Calculated properties

formula; space group; case; theory; direction-averaged surface stress (tensile positive) [N/m]
orthorhombic Pd2B; No. 58; (1 0 0) surface plane, top layer half a layer of B, then 2 Pd; r2SCAN meta-GGA; 1.3
CuTaS3; Pnma; (001) surface, ending in 2 S over Ta; r2SCAN meta-GGA; 0.5
CaCu5-type NdPt5; -; (10-11) surface plane, top layer half a layer of Pt, then Pt and NdPt2; r2SCAN meta-GGA; 1.7
monoclinic Sr2Ru2Ge2N; No. 12; (2 0 -1) surface plane, top layer Ge, then Ru; r2SCAN meta-GGA; 0.6
tetragonal Ca2Pt4Ge3Si; No. 115; (1 1 2) surface plane, top layer PtGe, then Ca2Pt2GeSi; r2SCAN meta-GGA; 1.6
PtGeSeS2; C2/m; (001) surface, ending in S over Ge; r2SCAN+rVV10; 0.1
orthorhombic nickel bismuthide; No. 63; (0 0 1) surface plane, top layer half a layer of NiBi, then NiBi; r2SCAN meta-GGA; 1.5
Nb3Au2; I4/mmm; (001) surface, ending in Au over Nb; r2SCAN meta-GGA; 3.3
rhombohedral HfNbC2; No. 166; (10-11) surface plane, top layer half a layer of Hf, then C; r2SCAN meta-GGA; 0.6
SnSbSe3; P21/m; (10-1) surface, ending in Se over Sn; r2SCAN+rVV10; 1.0
tetragonal potassium tetrachloropalladate(II); No. 123; (1 1 0) surface plane, top layer half a layer of K, then Cl; r2SCAN+rVV10; -0.1
KBi2CuS4; Cmc21; (130) surface, ending in Cu over K; r2SCAN meta-GGA; -0.2
tetragonal ErMn2Si2; No. 139; (1 0 1) surface plane, top layer half a layer of Er, then Mn; r2SCAN meta-GGA; -0.6
orthorhombic KAl2(PO4)2(OH)·4H2O; No. 32; (1 0 0) surface plane, top layer H, then O; r2SCAN+rVV10; 0.4
CaCo2P2; I4/mmm; (001) surface, ending in half a plane of Ca over P; r2SCAN meta-GGA; 1.8
tetragonal Zr4ON; No. 109; (1 1 0) surface plane, top layer 2 Zr, then ON; r2SCAN meta-GGA; 5.0